{"formula": "NiSrSi3", "sg": "I4mm, tetragonal", "case": "point defect Ge_Si (5-fold site), 1 out of 27", "xc": "PET-OMAD-S (machine-learned potential)", "substitution energy E_sub [eV]": 0.00}
{"formula": "Ni2NbTa3Si4", "sg": "Cm, monoclinic", "xc": "DFT-r2SCAN", "S-wave velocity of the polycrystalline material [km/s]": 3.712, "Debye temperature derived from elastic moduli [K]": 508.9}
{"formula": "Co2MnTa", "sg": "Fm-3m, cubic", "xc": "DFT-HSE06", "N(E) within ~0.2 eV of EF [states/eV per atom]": 0.392, "spin polarization near the Fermi level [%]": 86.07, "highest spin moment of any atom [Bohr magnetons]": 3.862}
{"formula": "RhSbS", "sg": "P213, cubic", "case": "(001) face, 9.0 Å thick film", "xc": "DFT-r2SCAN", "specific surface energy [J/m^2]": 1.05}
{"formula": "Nb2Se3", "sg": "P3m1, trigonal", "xc": "HSE06+D3(BJ)", "N(E) within ~0.2 eV of EF [states/eV per atom]": 0.376}
{"formula": "Sr2Cu3O5", "sg": "Cmmm", "case": "In substituting for Sr, 1 in 8", "xc": "DFT-r2SCAN", "unit-cell edge length a [Å]": 3.919, "unit-cell parameter b [Å]": 19.27, "c [Å]": 3.433, "average bond length at the dopant site (8 nearest neighbors) [Å]": 2.440, "change in average atomic volume [%]": -1.465}
{"formula": "Au2NiCo3Mn2N", "sg": "Fmm2, orthorhombic", "xc": "SevenNet-l3i5 (machine-learned potential)", "largest normal-mode wavenumber at the simulation cell's Brillouin-zone center [cm⁻¹]": 720.8, "excess enthalpy over a mechanical mixture of I4/mmm Mn2Ni4Au2N and I4/mmm Mn2Co4Au2N [meV/atom]": 8.822}
{"formula": "La2RhAu3Zn4", "sg": "P-4m2", "xc": "v2-sregTM", "N(E) within ~0.4 eV of EF [states/eV per atom]": 0.619}
{"formula": "CaCu6O8", "sg": "Fm-3m", "case": "N substituting for O, 1 in 32", "xc": "DFT-r2SCAN", "N(E) within ~0.4 eV of EF [states/eV per atom]": 0.445}
{"formula": "Mo2Si3C5", "sg": "Imm2, orthorhombic", "case": "(010) face, 7.6 Å thick film", "xc": "DFT-HSE06", "N(E) within ~0.2 eV of EF [states/eV per atom]": 0.133}
{"formula": "Zn4CdTe5", "sg": "I-4, tetragonal", "case": "(100) face, 14.6 Å thick film", "xc": "DFT-PBEsol", "ionization energy [eV]": 5.25}
{"formula": "Zn2Hg2S3Se", "sg": "Pm, monoclinic", "xc": "M05", "calculated largest eigenvalue gap in the neighborhood of the Fermi level [eV]": 2.559, "calculated E_LUMO − E_HOMO [eV]": 2.559}
{"formula": "HgZnSeTe", "sg": "P3m1", "case": "neutral Te interstitial, 32-atom cell", "xc": "DFT-r2SCAN", "largest atomic shift in the host crystal [Å]": 0.609}
{"formula": "CsSnGaF6", "sg": "P1", "case": "neutral F vacancy (site 4 of 6), 27-atom cell, from the pure elements", "xc": "N12", "remark": "doubtful: it includes the strain energy of another functional's geometry", "E_form [eV]": 5.46}
{"formula": "Sb3AsTe3", "sg": "C2/m, monoclinic", "case": "point defect Vac_Te (q = 0) (site 1 of 3), 42 atoms per supercell, pure elements as reference", "xc": "PET-OMAD-S (machine-learned potential)", "remark": "doubtful: it includes the strain energy of another functional's geometry", "E_form [eV]": 1.70}
{"formula": "Ni3Cu4", "sg": "C2/m", "case": "(100) surface, 10.8 Å film", "xc": "r2SCAN+rVV10", "E_vac − EF [eV]": 4.46}